DD-PBE0 on HSE06 geometries predicts that Sb on La's site in hexagonal La2O3 in P-3m1 (charge -1, spin 1/2, about Cs symmetry, nucleus: O with 1 Sb at 2.16 Å and 3 La at 2.34 to 2.48 Å, 2.16 Å from the atom with the most spin, mean of 2 alike) (remark: this charge is never the stable one) has an a<sub>iso</sub>(¹⁷O) of -26.2 MHz, an A<sub>dip</sub>(¹⁷O) (A∥ = A<sub>iso</sub> + 2A_dip) of -12.6 MHz, a ¹⁷O quadrupole coupling constant of -2.49 MHz and a spin-up minus spin-down electron count in the atom's Voronoi cell of 0.092 electrons. DD-PBE0 on HSE06 geometries predicts that Al on Ti's site next to Y on Ti's site in anatase TiO2 in I41/amd (charge -1, spin 1/2, about Cs symmetry, nucleus: O with 3 Ti at 1.92 to 2.00 Å, 2.69 Å from the atom with the most spin, mean of 2 alike) (remark: this charge is never the stable one) has an a<sub>iso</sub>(¹⁷O) of -8.43 MHz, an A<sub>dip</sub>(¹⁷O) (A∥ = A<sub>iso</sub> + 2A_dip) of -6.63 MHz and a spin-up minus spin-down electron count in the atom's Voronoi cell of 0.038 electrons. PBEsol on HSE06 geometries predicts that Al on Zr's site next to interstitial F in monoclinic ZrO2 in P21/c (charge -1, spin 1/2, about C1 symmetry, nucleus: O with 3 Zr at 2.06 to 2.15 Å, 2.49 Å from the atom with the most spin) (remark: this charge is never the stable one) has an a<sub>iso</sub>(¹⁷O) of -4.61 MHz, an A<sub>dip</sub>(¹⁷O) (A∥ = A<sub>iso</sub> + 2A_dip) of -8.22 MHz, a ¹⁷O quadrupole coupling constant of -0.78 MHz and a spin-up minus spin-down electron count in the atom's Voronoi cell of 0.050 electrons. PBEsol on HSE06 geometries gives Co on Hf's site in HfZrO4 in Pc (polar orthorhombic phase, Hf and Zr in alternate (001) planes, charge -3, spin 1, about C1 symmetry, nucleus: O with 1 Hf at 2.08 Å, 2 Zr at 2.11 to 2.17 Å and 1 Co at 2.35 Å, 2.35 Å from the atom with the most spin) an a<sub>iso</sub>(¹⁷O) of -12.6 MHz, an A<sub>dip</sub>(¹⁷O) (A∥ = A<sub>iso</sub> + 2A_dip) of -2.77 MHz, a ¹⁷O quadrupole coupling constant of 0.99 MHz and a spin-up minus spin-down electron count in the atom's Voronoi cell of 0.025 electrons. PBEsol on HSE06 geometries gives the sodium-titanium pair (Na<sub>Mg</sub>–Ti<sub>Mg</sub>) in B1 MgO (charge 0, spin 1/2, about Cs symmetry, nucleus: O with 1 Ti at 1.98 Å, 4 Mg at 2.04 to 2.22 Å and 1 Na at 2.24 Å, 1.98 Å from the atom with the most spin) an a<sub>iso</sub>(¹⁷O) of 2.46 MHz, an A<sub>dip</sub>(¹⁷O) (A∥ = A<sub>iso</sub> + 2A_dip) of 0.64 MHz, a ¹⁷O quadrupole coupling constant of 1.06 MHz and a spin-up minus spin-down electron count in the atom's Voronoi cell of -0.004 electrons. PBEsol on HSE06 geometries predicts that the lanthanum-silicon pair (La<sub>Hf</sub>–Si<sub>Hf</sub>) in baddeleyite-type HfO<sub>2</sub> (charge 0, spin 1/2, about C1 symmetry, nucleus: O with 1 O at 2.10 Å and 3 Hf at 2.11 to 2.17 Å, with the most spin) (remark: a lower, rearranged state exists) has an a<sub>iso</sub>(¹⁷O) of -51.2 MHz, an A<sub>dip</sub>(¹⁷O) (A∥ = A<sub>iso</sub> + 2A_dip) of -75.1 MHz, a ¹⁷O quadrupole coupling constant of -6.08 MHz and a spin-up minus spin-down electron count in the atom's Voronoi cell of 0.470 electrons. r2SCAN on HSE06 geometries gives Sn on In's site next to interstitial O in bixbyite In2O3 in Ia-3 (charge 0, spin 1/2, on the In site with 6 O at a mean 2.19 Å, about C1 symmetry, nucleus: O with 4 In at 2.08 to 2.25 Å, 2.52 Å from the atom with the most spin) (remark: this charge is never the stable one; in a test radical the isotropic part was over 25% off the all-electron value) an a<sub>iso</sub>(¹⁷O) of -7.74 MHz and an A<sub>dip</sub>(¹⁷O) (A∥ = A<sub>iso</sub> + 2A_dip) of -5.63 MHz. DD-PBE0 on HSE06 geometries predicts that Zn on Ge's site in rutile GeO2 in P42/mnm (charge 0, spin 1, about Cs symmetry, nucleus: O with 2 Ge at 1.83 Å and 1 Zn at 1.98 Å, 2.81 Å from the atom with the most spin, mean of 2 alike) has an a<sub>iso</sub>(¹⁷O) of -9.42 MHz, an A<sub>dip</sub>(¹⁷O) (A∥ = A<sub>iso</sub> + 2A_dip) of -5.47 MHz, a ¹⁷O quadrupole coupling constant of 7.65 MHz and a spin-up minus spin-down electron count in the atom's Voronoi cell of 0.068 electrons. hybrid DFT (HSE06) gives the germanium-hafnium pair (Ge<sub>Y</sub>–Hf<sub>Y</sub>) in cubic O<sub>3</sub>Y<sub>2</sub> (charge -1, spin 1/2, on the Y site with 6 O at a mean 2.28 Å and the Y site with 6 O at a mean 2.28 Å, about C1 symmetry, nucleus: O with 3 Y at 2.18 to 2.24 Å, 2.95 Å from the atom with the most spin) an a<sub>iso</sub>(¹⁷O) of -9.85 MHz, an A<sub>dip</sub>(¹⁷O) (A∥ = A<sub>iso</sub> + 2A_dip) of -2.73 MHz, a ¹⁷O quadrupole coupling constant of -0.94 MHz, a quadrupole asymmetry parameter of 0.22, a spin-up minus spin-down electron count in the atom's Voronoi cell of 0.023 electrons and a PAW-sphere s spin population of the atom of 0.001 electrons. DD-PBE0 on HSE06 geometries predicts that the phosphorus-titanium pair (P<sub>Si</sub>–Ti<sub>Hf</sub>) in hafnon (HfO<sub>4</sub>Si) (charge -2, spin 1/2, about C1 symmetry, nucleus: O with 1 P at 1.57 Å, 1 Hf at 2.10 Å and 1 Ti at 2.55 Å, 2.55 Å from the atom with the most spin) has an a<sub>iso</sub>(¹⁷O) of -5.71 MHz, an A<sub>dip</sub>(¹⁷O) (A∥ = A<sub>iso</sub> + 2A_dip) of -0.77 MHz, a ¹⁷O quadrupole coupling constant of -5.51 MHz and a spin-up minus spin-down electron count in the atom's Voronoi cell of 0.005 electrons. PBEsol on HSE06 geometries gives the carbon-yttrium pair (C<sub>O</sub>–Y<sub>Al</sub>) in alpha-Al<sub>2</sub>O<sub>3</sub> in R-3c (charge -1, spin 1/2, about C1 symmetry, nucleus: O with 4 Al at 1.85 to 2.04 Å, 2.66 Å from the atom with the most spin) an a<sub>iso</sub>(¹⁷O) of -19.3 MHz, an A<sub>dip</sub>(¹⁷O) (A∥ = A<sub>iso</sub> + 2A_dip) of -6.78 MHz, a ¹⁷O quadrupole coupling constant of 2.61 MHz and a spin-up minus spin-down electron count in the atom's Voronoi cell of 0.044 electrons. r2SCAN on HSE06 geometries gives the zinc-lithium pair (Zn<sub>Ga</sub>–Li<sub>i</sub>) in monoclinic Ga<sub>2</sub>O<sub>3</sub> (charge +1, spin 1/2, on the Ga site with 4 O at a mean 1.84 Å, about C1 symmetry, nucleus: O with 3 Ga at 1.88 to 2.03 Å, 2.31 Å from the atom with the most spin) (remark: in a test radical the isotropic part was over 25% off the all-electron value) an a<sub>iso</sub>(¹⁷O) of -73.5 MHz and an A<sub>dip</sub>(¹⁷O) (A∥ = A<sub>iso</sub> + 2A_dip) of -53.7 MHz. PBEsol on HSE06 geometries gives a manganese-on-gallium substitution in monoclinic GaInO<sub>4</sub>Zn in P2/m (Ga and Zn ordered in rows, charge -1, spin 5/2, about Cs symmetry, nucleus: O with 1 Mn at 2.08 Å and 3 In at 2.15 to 2.18 Å, 2.08 Å from the atom with the most spin) an a<sub>iso</sub>(¹⁷O) of -8.08 MHz, an A<sub>dip</sub>(¹⁷O) (A∥ = A<sub>iso</sub> + 2A_dip) of -0.57 MHz, a ¹⁷O quadrupole coupling constant of 0.81 MHz and a spin-up minus spin-down electron count in the atom's Voronoi cell of 0.068 electrons. DD-PBE0 on HSE06 geometries gives the sulfur-vacancy pair (S<sub>O</sub>–V<sub>Si</sub>) in alpha-quartz O<sub>2</sub>Si (charge +1, spin 1/2, about C1 symmetry, nucleus: O with 1 Si at 1.59 Å, 2.07 Å from the atom with the most spin) (remark: this charge is never the stable one) an a<sub>iso</sub>(¹⁷O) of -124 MHz, an A<sub>dip</sub>(¹⁷O) (A∥ = A<sub>iso</sub> + 2A_dip) of -51.0 MHz and a spin-up minus spin-down electron count in the atom's Voronoi cell of 0.303 electrons. r2SCAN on HSE06 geometries predicts that an osmium-on-titanium substitution in tetragonal O<sub>3</sub>SrTi (charge 0, spin 1, about C1 symmetry, nucleus: O with 1 Os at 1.94 Å, 1 Ti at 2.00 Å and 3 Sr at 2.68 to 2.78 Å, 1.94 Å from the atom with the most spin) (remark: some of the distortion may be the host's own; in a test radical the isotropic part was over 25% off the all-electron value) has an a<sub>iso</sub>(¹⁷O) of -9.25 MHz and an A<sub>dip</sub>(¹⁷O) (A∥ = A<sub>iso</sub> + 2A_dip) of 5.79 MHz. PBEsol on HSE06 geometries gives La on Zr's site in ZrSiO4 in I41/amd (charge 0, spin 1/2, about C1 symmetry, nucleus: O with 1 Si at 1.59 Å, 1 Zr at 2.13 Å and 1 La at 2.46 Å, 2.43 Å from the atom with the most spin) (remark: the defect's images may have set the spin's place) an a<sub>iso</sub>(¹⁷O) of -2.75 MHz, an A<sub>dip</sub>(¹⁷O) (A∥ = A<sub>iso</sub> + 2A_dip) of -17.4 MHz, a ¹⁷O quadrupole coupling constant of 3.39 MHz and a spin-up minus spin-down electron count in the atom's Voronoi cell of 0.105 electrons.